DFT results

| formula | symmetry | system | method | remark | result |
|---|---|---|---|---|---|
| gaseous SiMe3Br | - | name: bromotrimethylsilane | ωB97M-V without VV10//ωB97X-D3(BJ) | not checked against measurements | mean static electronic polarizability 12.8 Å³ |
| Y on Ta's site in amorphous TaN | - | mean over sites | RPBE on r²SCAN geometries | not checked against measurements; a learned potential made the glass | substitution energy (against bulk Y and bulk Ta) -0.45 eV |
| interstitial H at the (211) twin boundary in θ-CuAl2 | - | number of solute atoms per unit GB area = 2.71 nm⁻² | LAK + Landauer transport | the same calculation in r2SCAN missed its lab check on pure metals' clean boundaries; may include another fault beside the boundary; may not be converged | specific resistance added to the clean boundary's 0.083 fΩ m²; specific resistance 1.03 fΩ m²; mean electron reflection probability 49.0 %; Landauer conductance per area 0.4756 ×10¹⁵ S/m² |
| alpha-Ti | P63/mmc, no. 194 | - | r²SCAN with spin–orbit coupling | not checked against measurements; the lattice has imaginary phonons at 295 K in one or more functionals | ballistic conductance per area (across the (0001) plane) 0.681 ×10¹⁵ S/m²; ballistic conductance per area (across the (10-10) plane) 0.593 ×10¹⁵ S/m²; ballistic conductance per area (across the (11-20) plane) 0.609 ×10¹⁵ S/m²; ballistic conductance per area (across the (10-11) plane) 0.618 ×10¹⁵ S/m²; ballistic conductance per area (mean over all planes) 0.629 ×10¹⁵ S/m² |
| isolated neutral Ti–Co diatomic system | - | head-on approach along the lowest potential curve found, at the stated c.m. energy | scalar-relativistic r²SCAN | not checked against measurements | distance of closest approach (at 300 eV) 0.691 Å; distance of closest approach (at 1000 eV) 0.509 Å; distance of closest approach (at 3000 eV) 0.3448 Å |
| third intermediate in the aqueous cleavage of the Si-O bond of Si(OH)F2-OSiH3 (a cluster model of SiO2) by water (helped by H3PO4) | - | 3 further explicit waters, etchant at 1 mol/L, associative path; at this point: adduct | B3LYP-D4/C-PCM | - | Si-O distance (bond to the leaving group) 1.916 Å |
| oxygen vacancy (V_O) in amorphous gallium zinc oxide with Ga:Zn = 5:1 | - | number of atoms: 174, sample index: 2, Fermi level: CBM, reference: ½O2 | DFT-r2SCAN | a learned potential made the glass; not checked against measurements | lowest formation energy plus long-range migration barrier (charge +2) 4.87 eV |
| low quartz (SiO2) | - | silicon–oxygen divacancy, total magnetic moment 1 μB for q = +1 and 0 μB for q = 0 | DD-r²SCAN | one charge is never the lowest (negative U) | transition level above valence band (+1/0) 2.82 eV; transition level below conduction band (+1/0) 7.76 eV |
| low-density non-crystalline InGaZnO4 (mass density 4.75 g/cm³) | - | O atom (bonded to 3 In; 3.12 Å from the defect) at an O vacancy holding one H (charge +1; as H on metal; the missing O was bonded to 2 In, 1 Ga and 1 Zn; nearest metals Zn at 2.1 Å, Ga at 2.2 Å, In at 2.6 Å, In at 2.7 Å and Ga at 3.3 Å) | HSE06 on r²SCAN geometries | such values missed their lab check; a learned potential made the glass | quadrupole coupling C_Q of ¹⁷O 5.51 MHz |
| GaSe-like AlTe monolayer supported by a monolayer of polar α-phase In2Se3 | - | 1×1 on 1×1 cells, the polar layer strained to fit, the polar layer's dipole away from GaSe-type AlTe, which lies on its sixfold side | optB86b-vdW | not checked against measurements | valence band maximum relative to the vacuum above -5.363 eV; conduction band minimum relative to the vacuum above -5.131 eV |
| a-In–Ga–Zn–O with cation ratio In:Ga:Zn = 4:1:1 | - | Zn atom (bonded to 4 O; 3.70 Å from the defect) at an O vacancy (charge +2; the missing O was bonded to 1 In, 1 Ga and 2 Zn; nearest metals In at 2.3 Å, Zn at 2.4 Å, Zn at 2.5 Å, Ga at 3.1 Å and Zn at 3.2 Å) | DFT-r2SCAN | such values missed their lab check; a learned potential made the glass; includes a lasting rearrangement of the glass | quadrupole coupling C_Q of ⁶⁷Zn 9.1 MHz; field-gradient asymmetry η 0.59 |
| Ti(NH)Cl4* dissociation into TiCl4* and NH* on the N/Ti-terminated TiN(100) surface | - | - | rev-vdW-DF2 | the barrier may be too low, as DFT didn't follow the whole path | Ti-N distance in the transition state (breaking bond) 3.02 Å; magnitude of the transition state's imaginary frequency (rigid slab) 40 cm-1; net Bader charge on the adsorbate in the transition state -1.54 e; zero-point correction to the forward barrier -0.02 eV |